Calculated properties

rhombohedral KLi4ScS4 (space group R3m, rhombohedral)
functional: DFT-r2SCAN
magnetic moment per atom: 0.00 Bohr magnetons per atom

tetragonal Na10Mn13P12 (space group P-4m2, tetragonal)
functional: DFT-r2SCAN
remark: the magnetic order is undecided
magnetic moment per atom: 0.14 Bohr magnetons per atom

monoclinic NiAlF6 (space group P21/c, monoclinic)
functional: r2SCAN+U
remark: the magnetic order is undecided
magnetic moment per atom: 0.12 Bohr magnetons per atom

rhombohedral Cs3Al2F9 (space group R3m, rhombohedral)
functional: DFT (LDA)
magnetic moment per atom: 0.00 Bohr magnetons per atom

tetragonal K2Cu8S7 (space group I-4m2, tetragonal)
functional: DFT-r2SCAN
magnetic moment per atom: 0.00 Bohr magnetons per atom

monoclinic bismuth oxide (Bi2O3) (space group C2, monoclinic)
functional: DFT-PBE
magnetic moment per atom: 0.00 Bohr magnetons per atom

hexagonal LuAgSn (space group P63mc, hexagonal)
functional: DFT-r2SCAN
magnetic moment per atom: 0.00 Bohr magnetons per atom

Li6AlP3 (space group I-4m2)
functional: LAK
magnetic moment per atom: 0.00 Bohr magnetons per atom

orthorhombic TlLaHf2S6 (space group Pmc21, orthorhombic)
functional: DFT-r2SCAN
magnetic moment per atom: 0.00 Bohr magnetons per atom

trigonal Sr3I2Cl4 (space group P-3m1, trigonal)
functional: r2SCAN+rVV10
magnetic moment per atom: 0.00 Bohr magnetons per atom

cubic scandium monosilicide (ScSi) (space group Pm-3m, cubic)
functional: DFT-r2SCAN
magnetic moment per atom: 0.00 Bohr magnetons per atom

SbSBr (space group R-3m)
functional: rev-vdW-DF2
magnetic moment per atom: 0.00 Bohr magnetons per atom